| Compound | Case | Functional | Remark | Lowest-energy charge state with the Fermi level at the GaN valence band edge [e] | Most stable defect charge when the Fermi energy is at the bottom of the GaN conduction band [e] |
|---|---|---|---|---|---|
| Ga dangling bond (backed by three N) with added O near the interface of SiO2 on the polar faces of GaN | at a depth of 0.6 Å in GaN, measured from interface 1 between its Ga face (0001) and SiO₂ | r2SCAN | one site in one model; shallow levels aren't counted; a lower structure may be missing; the passivant also bonds to other atoms; a nearby site is lower; a lower state of another sort isn't counted | 1 | -1 |